First-principles data

| Formula | Space group | System | Method | Remark | Result |
|---|---|---|---|---|---|
| C_Si defect 0.6 Å beneath the Co/Si-terminated (100) surface of CoSi | - | C moves off-site on relaxation | BEEF-vdW on rescaled rev-vdW-DF2 geometries | the same calculation in rev-vdW-DF2 missed its lab check on pure metals | segregation energy (from the like site 4.4 Å deep, negative if this site is favored) -0.89 eV |
| ZnTe | F-43m | Co on Zn's site at the coherent twin boundary on (111), a rotation twin, charge 0 | DFT-r2SCAN | not checked against measurements | segregation energy (on the site nearest the fault plane, negative if bound) 0.018 eV; segregation energy (on the lowest site near the fault, negative if bound) 0.001 eV; change in the fault energy per 1% of sites (estimated for a dilute random solution) 0.2 mJ/m² |
| Cu | Fm-3m | La substituting for Cu at an extrinsic stacking fault (ESF) on (111) | DFT-r2SCAN | not checked against measurements | segregation energy (on the site nearest the fault plane, negative if bound) -0.138 eV |
| Au | Fm-3m | Zr replacing Au at the peak of the γ-surface path for a 1/6[11-2] displacement on (111) | DFT-r2SCAN | not checked against measurements | segregation energy (on the site nearest the fault plane, negative if bound) 0.048 eV; segregation energy (on the lowest site near the fault, negative if bound) -0.003 eV; change in the fault energy per 1% of sites (estimated for a dilute random solution) 3.8 mJ/m² |
| InAs | F-43m | S replacing As at the coherent twin interface with (111) twin plane, ortho-twin, in the +1 charge state | PBEsol on r2SCAN geometries | not checked against measurements | segregation energy (on the site nearest the fault plane, negative if bound, from the side of the polar fault on which the guest's energy is lower) -0.018 eV |
| SiC | P63mc | phosphorus occupying the carbon site at a single Shockley fault with (4,2) stacking on the (0001) plane, 6H polytype, Zhdanov notation read towards the Si face, charge state +1 | PBEsol on r2SCAN geometries | not checked against measurements | segregation energy (on the site nearest the fault plane, negative if bound, from the side of the polar fault on which the guest's energy is lower) 0.077 eV; segregation energy (on the lowest site near the fault, negative if bound, from the side of the polar fault on which the guest's energy is lower) -0.029 eV |
| W | Im-3m | Co replacing W at the peak of the γ-surface path for a 1/2[1-11] displacement on (110) | PBEsol on r2SCAN geometries | not checked against measurements | segregation energy (on the site nearest the fault plane, negative if bound) -0.753 eV |
| Ti | P63/mmc | selenium on a titanium site at an I2-type (0001) stacking fault | RPBE on r2SCAN geometries | not checked against measurements; the reference site may not be converged | segregation energy (on the site nearest the fault plane, negative if bound) -0.432 eV |
| ZnSe | F-43m | cobalt replacing zinc at the intrinsic stacking fault on the (111) plane, net charge 0 e | HSE06 on r2SCAN geometries | not checked against measurements | segregation energy (on the site nearest the fault plane, negative if bound) 0.012 eV; segregation energy (on the lowest site near the fault, negative if bound) 0.001 eV |
| Ru | Fm-3m | magnesium replacing ruthenium at the intrinsic stacking fault on the (111) plane | PBEsol on rescaled r2SCAN geometries (VASP) | not checked against measurements; the reference site may not be converged | segregation energy (on the site nearest the fault plane, negative if bound) 0.413 eV; segregation energy (on the lowest site near the fault, negative if bound) -0.113 eV |
| Mo | Im-3m | vacant Mo site at the coherent twin boundary lying on the (112) plane | PBEsol on r2SCAN geometries | not checked against measurements; the reference site may not be converged | segregation energy (on the site nearest the fault plane, negative if bound) 0.182 eV; segregation energy (on the lowest site near the fault, negative if bound) -0.343 eV |
| TiN | Fm-3m | Cl on N's site at the coherent twin boundary through the cations on (111) | DFT-r2SCAN | not checked against measurements; the reference site may not be converged | segregation energy (on the site nearest the fault plane, negative if bound) -0.175 eV; change in the fault energy per 1% of sites (estimated for a dilute random solution) 4.8 mJ/m² |
| GaN | P63mc | Ti substituting for Ga at an extrinsic stacking fault (ESF) on (0001), net charge +1 e | PBEsol on r2SCAN geometries | not checked against measurements | segregation energy (on the site nearest the fault plane, negative if bound, from the side of the polar fault on which the guest's energy is lower) 0.165 eV; segregation energy (on the lowest site near the fault, negative if bound, from the side of the polar fault on which the guest's energy is lower) 0.053 eV |
| BN | F-43m | arsenic replacing nitrogen at the intrinsic stacking fault on the (111) plane, net charge 0 e | HSE06 on r2SCAN geometries | not checked against measurements | segregation energy (on the site nearest the fault plane, negative if bound) -0.225 eV |
| Ge | Fd-3m | N replacing Ge at the coherent twin interface with (111) twin plane, net charge +1 e | r2SCAN (VASP) | not checked against measurements | segregation energy (on the site nearest the fault plane, negative if bound) -0.017 eV; segregation energy (on the lowest site near the fault, negative if bound) -0.033 eV |
| Ag_Ni defect 0.7 Å beneath the Si-terminated (111) surface of NiSi2 | - | Ag moves off-site on relaxation | RPBE on rescaled rev-vdW-DF2 geometries | the same calculation in rev-vdW-DF2 missed its lab check on pure metals; reference state: metastable, as a structure with a displaced host atom lies lower | segregation energy (from the like site 3.8 Å deep, negative if this site is favored) -1.28 eV |
| δ-Ni2Si(100) slab with one atom of its terminating Ni plane replaced by Ag | - | axes chosen so that b < a < c | BEEF-vdW on rescaled rev-vdW-DF2 geometries | the same calculation in rev-vdW-DF2 missed its lab check on pure metals | segregation energy (from the like site 4.4 Å deep, negative if this site is favored) -1.45 eV |
| InP | F-43m | N on P's site at the antiphase boundary on (110), after sliding sideways from the ideal structure, charge 0 | DFT-r2SCAN | not checked against measurements; the reference site may not be converged | segregation energy (on the site nearest the fault plane, negative if bound) 0.133 eV; segregation energy (on the lowest site near the fault, negative if bound) -0.173 eV |
| Ag | Fm-3m | Sb on Ag's site at the top of the slip by 1/6[11-2] on (111) | RPBE on r2SCAN geometries | not checked against measurements | segregation energy (on the site nearest the fault plane, negative if bound) -0.058 eV |
| NiAl | Pm-3m | Pt on Ni's site at the antiphase boundary on (112), with a shift of 1/2[11-1] | PBEsol on r2SCAN geometries | not checked against measurements | segregation energy (on the site nearest the fault plane, negative if bound) -0.341 eV |
| Al3Sc | Pm-3m | substitutional Mo on the Sc site at a superlattice intrinsic stacking fault on the (111) plane, displacement vector 1/3[-1-12] | DFT-r2SCAN | not checked against measurements | segregation energy (on the site nearest the fault plane, negative if bound) -0.195 eV; change in the fault energy per 1% of sites (estimated for a dilute random solution) -1.3 mJ/m² |
| one Cl atom filling a single Ni vacancy 0.5 Å beneath the Ni/Si-terminated (111) facet of NiSi | - | axis convention b < a < c, Cl relaxes away from the substitutional site | RPBE on rescaled rev-vdW-DF2 geometries | the same calculation in rev-vdW-DF2 missed its lab check on pure metals; metastable, as the impurity lies lower away from the site; reference state: metastable, as a structure with a displaced host atom lies over 1 eV lower | segregation energy (from the like site 4.0 Å deep, negative if this site is favored) -4.44 eV |
| GaAs | F-43m | Tl substituting for Ga at an extrinsic stacking fault (ESF) on (111), net charge 0 e | r2SCAN (VASP) | not checked against measurements | segregation energy (on the site nearest the fault plane, negative if bound) 0.000 eV; segregation energy (on the lowest site near the fault, negative if bound) -0.033 eV |
| Al | Fm-3m | Zr replacing Al at the peak of the γ-surface path for a 1/6[11-2] displacement on (111) | DFT-r2SCAN | not checked against measurements | segregation energy (on the site nearest the fault plane, negative if bound) -0.253 eV; change in the fault energy per 1% of sites (estimated for a dilute random solution) -13.2 mJ/m² |